At the r2SCAN+rVV10 level, GaInTe₅ [I4̄] (temperature: 300) shows a lattice thermal conductivity along [001] at room temperature obtained by solving the BTE with r2SCAN force constants of 2.96 W/m·K.

According to r2SCAN+rVV10, SrAl2Ge2As2 [R-3m] has a formation energy from the elements of -0.6 eV atom⁻¹.

According to Boltzmann equation in r2SCAN, AlAsO4 [I41md] has a r2SCAN BTE coherent share of κ_lat at room temperature of 1.78 %, a lattice thermal conductivity anisotropy ratio κ_max/κ_min at room temperature (BTE, r2SCAN) of 1.18, a lowest directional κL at room temperature (r2SCAN, phonon BTE) of 26.29 W/m·K, a mean fractional phonon linewidth at room temperature from r²SCAN Boltzmann transport calculations of 0.84 % and an average lattice thermal conductivity at room temperature (r2SCAN) of 27.9 W/m·K.

At the GGA-PBEsol level, reidite (zirconium(IV) silicate) [I4₁/a] shows a calculated band gap of 4.2 eV. Experimentally, ZrSiO4 (amorphous) has a band gap of 6.0 eV.

According to r2SCAN+U, dipotassium ferrate (K₂FeO₄) [Pnma] (remark: the magnetic order is undecided) has a maximum local moment m_max of 1.42 μB, a saturation magnetization of 0.00 T and an energetic preference for ferromagnetism over the lowest-lying alternative ordering of -1 meV per magnetic atom.

At the anisotropic Eliashberg theory in PBEsol level, CP₃V₄ [P6₃/mmc] shows a critical temperature within the anisotropic Migdal–Eliashberg formalism of 0.0 K.

At the r2SCAN+U level, BCu₃K₄O₅ [P2₁/m] shows an average volume per atom of 18 Å³ per atom.

According to r2SCAN+rVV10, a (111) slab of BH₆P [Pmn2₁] has a surface energy of 0.2 J m-2.

According to r²SCAN, C₃Lu₂Sc₂ [I2₁3] has a shear modulus of 49 GPa and an elastic modulus of 126 GPa.

According to r2SCAN+rVV10, a (113) slab of ordered InSb₀.₅As₀.₅ [P4̄m2] has a surface energy of 0.7 J m-2.

At the r2SCAN, with independent particles level, BiCa₃La₆P₂S₆ [R3̄] shows an extinction coefficient κ of the film at a wavelength of 193 nm of 1.80, a film refractive index at 193 nm of 2.10 and a layer thickness d (OD = 3, λ = 193 nm) of 58 nm.

According to HSE, GeLa₂Te [R3̄m] has a calculated band gap of 0.0 eV.

At the HSE level, WO2 [Pbcn] shows a calculated band gap of 0.0 eV.

At the rev-vdW-DF2 level, BaSiZn [P4/nmm] shows a total magnetic moment per atom of 0.0 Bohr magnetons per atom.

According to r2SCAN+rVV10, a (110) slab of stannite-type AZTS has a surface energy of 0.6 J m-2.

According to r²SCAN, Be₂Ge₂Nb₂Zr [Immm] (spin-orbit: if heavy) has an electrical resistivity due to phonon scattering at room temperature in the direction of highest conductivity (r²SCAN plus any spin-orbit coupling correction) of 27.11 μΩ cm, a ratio of worst-direction to best-direction resistivity in r2SCAN, after any SOC correction of 1.00, a r2SCAN Ziman electron-phonon resistivity at 77 K, SOC-corrected where applicable of 3.43 μΩ cm, a phonon-limited TCR at room temperature (r2SCAN, including any SOC correction) of 0.388 % per K, a Drude relaxation time at room temperature (r2SCAN, with any spin-orbit correction) of 20.6 fs and a plasma frequency (r2SCAN, with any SOC correction) of 2.96 eV.

At the HSE level, ZnP2N4 [I-4] (temperature: 300) shows a κL along c at room temperature (HSE06, phonon BTE) of 39.31 W/m·K.

At the r2SCAN+rVV10 level, ITe₂Y₃ [P3̄m1] shows an average volume per atom of 30 Å³ per atom.

At the HSE06 with spin-orbit coupling where it matters, at 300 K level, ZnBe5Te6 [P3m1] shows a conduction-band DOS effective mass from HSE06 of 1.78 m_e.

At the HSE level, PbS₂Sn [Pmc2₁] shows a calculated Eg^dir of 1.58 eV.

At the r²SCAN level, FeNaNb₂O₆ [P4₂/nmc] shows a D_calc of 5.31 g/cc, an energy above the convex hull of competing phases of 101 meV atom⁻¹, a cohesive energy of the solid of 6.00 eV atom⁻¹ and a DOS(EF) of 0.37 per eV per atom.

According to r²SCAN, CaNa₂Nb₂O₈Ta₂ [Amm2] (carriers: electrons, per-atom: 0.05) has a r2SCAN superconducting transition temperature at a doping of 0.05 electrons per atom of 11.6 K, a r2SCAN superconducting transition temperature from anisotropic theory with 0.05 added electrons per atom of 12.0 K, a r2SCAN electron-phonon coupling constant λ at a doping of 0.05 electrons per atom of 0.96 and an ω_log (r2SCAN, electron doping of 0.05 e/atom) of 15.7 meV.

According to r2SCAN+rVV10, BeCs₄Sn₂Te₈Zn [Cc] has a shear modulus of 8 GPa and an elastic modulus of 20 GPa.

According to r2SCAN+rVV10, CaPbSnTe₃ [Imm2] (temperature: 300) has a lattice thermal conductivity along [001] at room temperature obtained by solving the BTE with r2SCAN force constants of 0.70 W/m·K.